DFT results

Compound  Case  Theory  Remark  γ_surf (mean of both faces) [J m-2]  Energy difference E − Em (m: bulk monoclinic P21/c phase) [meV per cation]  Parent-crystal ΔE vs. bulk monoclinic (P21/c) [meV per cation]
nonpolar o-phase (Pbcn) HfO2 (011) film with 7 layers of metal ions and vacuum on both sides  indexed on a 4.9 × 5.7 × 5.2 Å cell, bare  one-shot HSE06 on r2SCAN+rVV10 orbitals and geometries  not checked against measurements  1.70  640.2  65.4